DFT results

| crystal | space group | method | remark | ΔHf [eV per atom] |
|---|---|---|---|---|
| SrTlB2O6 | R-3 | PBEsol | - | -2.02 |
| CaZn7O8 | P3m1 | r2SCAN+rVV10 | doubtful: it includes the strain energy of another functional's geometry | -1.85 |